Calculated properties

Formula  Symmetry  Functional  Computed Eg [eV]
Ar2FeScF6  Fm-3m  r2SCAN+U  3.66